bare (001) surface of C54-TiSi2, surface Si atom (bonded to 4 Ti and Si, and to Ta of the adsorbate; 0.1 Å above the adsorbate-free surface's top heavy atom) beside intact adsorbed Ta(NtBu)(NEt2)3, surface concentration Γ = 0.64 nm⁻²; r2SCAN on r2SCAN+rVV10 geometries (remark: the thin slab distorts; the surface is metastable, as it has a lower form; partly dissociated, with a bond stretched by over 18%; at best metastable, as a reacted form is lower; a bond of the surface opens); Bader atomic charge q(Si) in the electronic ground state -0.81 e; QTAIM charge of Si in the presence of the core hole, including the hole's charge -1.19 e
amorphous multicomponent oxide with In, Ga and Zn cations in a mole ratio of 3:1:1, In atom (bonded to 5 O; 3.11 Å from the defect) at an O vacancy (charge +2; the missing O was bonded to 2 In and 1 Ga; nearest metals Ga at 2.1 Å, In at 2.2 Å, In at 2.3 Å, In at 3.1 Å and Zn at 3.4 Å); LAK on r2SCAN geometries (remark: such values missed their lab check, which had only other elements; a learned potential made the glass); ¹¹⁵In NMR quadrupolar coupling parameter C_Q -126 MHz
AlN (aluminum nitride), Na_Al, total magnetic moment 2 μB for q = 0 and 1 μB for q = -1, metastable configuration at q = -1; HSE06 (remark: such energies were too low in their lab check); vertical emission energy for radiative electron capture at charge state 0 3.55 eV; vertical electron photoionization energy of the defect in charge state -1 4.82 eV; vertical luminescence energy for valence-band hole capture, initial defect charge -1 0.77 eV; vertical photoionisation energy for hole release from charge state 0 2.05 eV
indium gallium oxide (amorphous, 1 In per 5 Ga), Ga atom (neighbours O at 1.84, 1.85 and 1.97 Å; nearest metal In at 2.99 Å; 2.13 Å from the defect) with the most spin in its sphere at an O vacancy with one H 3.1 Å away (charge 0; as a hydroxyl; the missing O was bonded to 1 In and 2 Ga; the metals nearest to the vacant site are Ga at 1.5 Å, Ga at 1.5 Å, Ga at 3.0 Å, In at 3.0 Å and In at 3.4 Å); HSE06 on r2SCAN geometries (remark: a learned potential made the glass; this form is never the stable one in HSE06); l = 0 component of the spin population in the atom's PAW augmentation sphere 0.201 electrons; l = 1 projected spin population in the atom's PAW augmentation sphere 0.148 electrons; d-orbital spin population in the atom's PAW sphere 0.000 electrons